1. pristine (0001) facet of α-phase Al₂O₃, Cl atom (in Cl3Ge; bonded to Ge; one of 2 alike) of reacted GeCl4 (split into Cl3Ge (on Al and O) and Cl (on Al)), adsorbed at a surface density of 0.73 × 10¹⁴ per cm²: PBEsol ΔSCF on r2SCAN+rVV10 geometries (remark: not checked against measurements; other products may be lower) Cl 2p3/2 core-level shift with respect to Ge-bound Cl in gaseous GeCl₄ -1.47 eV
2. the reaction Ir(acac)(CO)2(g) + 3 H2O(g) → Ir(s) + 7 CO(g) + 13/2 H2(g), acac: acetylacetonate: ωB97M-V with measured sublimation enthalpies (remark: this method missed its lab check) reaction enthalpy ΔH at T = 298 K 6.51 eV
3. the gas-phase dissociation IrFCl → IrCl + F: PBE0-D3(BJ)//ωB97X-D3(BJ) (remark: not checked against measurements) 0 K bond dissociation energy 4.60 eV
4. zinc-blende Si₀.₅Ge₀.₅ [F4̄3m, no. 216], vacancy on the silicon sublattice adjacent to boron substituting for silicon, ordered alloy, charge state -1, Cs symmetry: DFT (r2SCAN) (remark: another spin is lower in r2SCAN) average B–Ge bond length (3 bonds of the defect B, 64-site supercell, single k-point) 2.133 Å, net spin magnetic moment 2 Bohr magnetons
5. diamond-cubic Ge [Fd3̄m, no. 227], boron at a substitutional site, -1 charge state, excluding phonon scattering by free carriers: r2SCAN + T-matrix and Boltzmann transport (remark: this method missed its lab check on dopants that give free carriers) lattice heat conductivity for 1 × 10¹⁷ defects per cubic centimetre at 300 K 60.4 W/(m K), lattice thermal conductivity at 300 K for a defect concentration of 1 × 10¹⁸ cm⁻³ 60.1 W/(m K), κph (T = 300 K, n_def = 1 × 10¹⁹ cm⁻³) 58.2 W/(m K), lattice thermal conductivity (LTC) with 1 × 10^20 defects/cm^3 at T = 300 K 47.6 W/(m K), lattice part of the thermal conductivity at 300 K with 1 × 10²¹ defects per cm³ 26.4 W/(m K)
6. 4H-SiC, oxygen interstitial defect, total magnetic moment 1 μB for q = -1 and 0 μB for q = -2, metastable configuration at q = -1: hybrid DFT (HSE06) (remark: one charge is never the lowest (negative U); the carrier changes its orbital on the way; from an extrapolated curve; such barriers missed their lab check, and real ones can be far lower) classical hole trapping barrier from configuration-coordinate potential energy curves, defect charge -2 before capture 0.07 eV
7. tetragonal PbTiO3 [P4mm], Si on Pb's site: DD-RSH-CAM highest thermodynamically stable charge state 2 e
8. addition reaction WO₂Cl₂ + SiH₂Cl₂ → WO(SiH₂ClO)Cl₃ in the gas phase: PW6B95-D3(BJ)//ωB97X-D3(BJ) (remark: not checked against measurements) enthalpic barrier at 298 K from infinitely separated reactants along the singlet reaction path 36.2 kJ/mol